formula, symmetry, theory, CBM effective mass [m_e]
C10H22O4SeSn2, "P-1, No. 2", r2SCAN+rVV10, 38.00
BaPr2In2O7, "P4_2/mnm, No. 136", r2SCAN, 0.38
C15H9NO4S, P-1, r2SCAN+rVV10, 3.50
FrCmSe4, P4/nbm, r2SCAN+rVV10, 0.51